DFT results

r2SCAN meta-GGA run on CsCl-type NiAl Σ3 (112)[1-10] symmetric tilt boundary with interstitial N, solute coverage 4.98 atoms/nm² finished: shortest N-Al contact = 1.90 Å, shortest N-Ni contact = 1.90 Å, QTAIM (Bader) atomic charge of the N solute = -2.34 e, dilation normal to the GB plane relative to the clean GB = 0.17 Å